Simulation summary

crystal & system & method & Bader charge of O (ground state) [e] & Bader charge of O (with the core hole, counting its charge) [e] & adsorbate's gain of Bader electrons with the core hole (which overstates the charge transfer) \\
\hline
(101) surface of α-cristobalite SiO$_2$ with a single-silanol density of 4.9 nm⁻² & O atom (in a molecule with no bond to the surface; bonded to H and C; donating an H bond to O) of intact adsorbed HCOOH, at a coverage of 0.61/nm² & r2SCAN on r2SCAN+rVV10 geometries & -1.22 & -0.71 & 0.11 \\